{"compound": "La in place of Hf at the 180° domain wall on (100) in polar orthorhombic (Pca21) Hf0.5Zr0.5O2", "system": "with the tetragonal pattern reversed and the polar layers in register, cations ordered in planes that alternate along c, charge -1, defect at (0, 0, 0) of the non-polar parent's cell, one defect per 51 Å² of wall", "method": "HSE06 on r2SCAN+rVV10 geometries", "remark": "not checked against measurements; uncorrected for its images' field, which can attract the wall", "abs(E_domain 1 − E_domain 2) of the defect [eV]": 0.004}
{"compound": "Si0.5Ge0.5(100)-(2×1), with one H on each dimer atom", "system": "band of the Ge-H stretch of GeH bonded to three Si (one mode per cell) at the reacting site before the step Si-H* + MoO2Cl2 → Si-MoO2Cl* + HCl, 1.2 nm² cell", "method": "rev-vdW-DF2", "remark": "one random arrangement of the alloy", "average bond length for the stretching mode [angstrom]": 1.554}
{"compound": "bare Cu(110) slab", "system": "reaction BuSH → SBu* + H* (by S-H scission; BuSH = butanethiol), 1.08 nm² cell", "method": "rev-vdW-DF2//r2SCAN+rVV10", "remark": "not checked against measurements", "reaction energy before product desorption, relative to the separated reactants, with the surface annealed [eV]": -1.76}
{"compound": "gaseous ScI2⁺", "system": "cation of: scandium diiodide", "method": "ωB97M-V//ωB97X-D3(BJ)", "multiplicity of the most stable spin state": 1}
{"compound": "amorphous SiO2 film surface with an areal OH density of 4.1/nm²", "system": "reaction [C2H3O2]* + AlMe2(OiPr) → Me* + [C2H3O2]AlMe(OiPr) (AlMe2(OiPr) = isopropoxodimethylaluminium) at a full inhibitor layer of acetic acid (bound by AcOH + OH* → C2H3O2* + H2O; 3.4 per nm²), 1.45 nm² cell", "method": "HSE06-D3(BJ)//r2SCAN+rVV10", "remark": "not checked against measurements; an unconfirmed saddle; one patch of a glass that a learned potential made; the slab has a lower form", "transition-state energy referenced to the reactants at infinite separation [eV]": 0.29, "surface reaction barrier starting from the adsorbed state [eV]": 1.73}
{"compound": "gas-phase reaction Ti(NMe2)4 + HF → TiF(NMe2)3 + HNMe2", "method": "ωB97M-V//PBE0-D3(BJ)", "remark": "not checked against measurements", "ΔH_298K for the reaction [kJ/mol]": -113.5, "reaction Gibbs energy, ΔrG, at T = 298 K and p = 1 bar [kJ/mol]": -122, "reaction Gibbs energy, ΔrG, at T = 500 K and p = 1 bar [kJ/mol]": -129, "reaction Gibbs energy, ΔrG, at T = 700 K and p = 1 bar [kJ/mol]": -135}
{"compound": "Ir(111) (clean surface)", "system": "C atom (in C5H5Ru; bonded to H, 2 C and Ru; one of 5 alike) of the adsorbed product of the step RuCp2 → Ru(C5H5)* + C5H5*, coverage 0.98 per nm²", "method": "r2SCAN ΔSCF on r2SCAN+rVV10 geometries", "remark": "not checked against measurements; the product may have lower forms", "vacuum-referenced C 1s binding-energy shift (work function of the adsorbate-free surface added) vs. C bonded to H, 2 C and Ru in gas-phase bis(cyclopentadienyl)ruthenium [eV]": 0.00, "initial-state part of the C 1s shift (relative to C bonded to H, 2 C and Ru in gaseous RuCp2, after adding the adsorbate-free surface's work function) [eV]": 2.16, "final-state (screening) part of the C 1s shift (relative to C bonded to H, 2 C and Ru in gaseous RuCp2, after adding the adsorbate-free surface's work function) [eV]": -2.16}
{"compound": "the reaction N2H4* → 2 NH2* on Ru(10-11)", "method": "harmonic transition-state theory on rev-vdW-DF2", "remark": "this method missed its lab check on barriers", "log10 kf(200 °C) in s⁻¹": 10.0, "log10 kf(300 °C) in s⁻¹": 10.5, "log10 kf(400 °C) in s⁻¹": 10.9, "300 °C reverse rate constant per site at unit coverages, log10(k/s⁻¹)": -8.3, "log10 of the reaction probability per incident gas molecule at 300 °C": 0.0}
{"compound": "surface decomposition of MoOCl2* to MoCl2* + O* on the Si termination of Mo3Si(110)", "method": "rev-vdW-DF2", "remark": "this method puts whole depositions too far uphill", "reaction energy with each species adsorbed separately [eV]": 0.06}
{"compound": "gaseous AsI", "system": "name: arsenic monoiodide", "method": "ωB97X-D3(BJ)", "zero point energy (ZPE) [eV]": 0.017, "vibrational wavenumber in the harmonic approximation [cm^-1]": 280}
{"compound": "Y substituting for Hf paired with an O vacancy at the 180° domain wall on (100) in polar orthorhombic (Pca2₁) Hf0.5Zr0.5O2", "system": "with the tetragonal pattern reversed and the polar layers in register, cations ordered in planes that alternate along c, charge +1, defect at (0, 0, 0) and (0.25, -0.25, 0.25) of the non-polar parent's cell, 3-fold O site, one defect per 51 Å² of wall", "method": "r2SCAN+rVV10", "shortest yttrium bond at the most stable domain-wall position [angstrom]": 2.14, "Y Bader charge at the energetically favored wall site [e]": 2.23, "shortest bond length of Y in the energetically favored domain [angstrom]": 2.11, "Bader charge of Y in its preferred domain [e]": 2.22}
{"compound": "neutral Sr atom interacting with a neutral La atom in vacuum", "system": "lowest electronic state found, relative to the separate atoms", "method": "scalar-relativistic PBE0", "remark": "not checked against measurements", "energy relative to the separated atoms at R = 2.4 Å [eV]": 1.376, "energy relative to the separated atoms at R = 2.6 Å [eV]": 0.461, "energy relative to the separated atoms at R = 2.8 Å [eV]": -0.069, "energy relative to the separated atoms at R = 3 Å [eV]": -0.347}